DFT results

crystal; space group; system; theory; result
Ba₂MgN₆Ge₆O₆; R3̄; -; hybrid DFT (HSE06); "lattice constant a 8.202 Å; lattice constant c 16.55 Å; density 4.726 g/cm³; mean distance to the nearest neighbour 1.857 Å; mean distance from Ba to its 6 nearest neighbours 2.848 Å"
TaRuNi₄; F4̄3m; Rh_Ru, 1 out of 4; DFT (r2SCAN); "lattice constant a 6.599 Å; mean distance from the doped site to its 16 nearest neighbours 2.769 Å; change in volume per atom 0.000 %"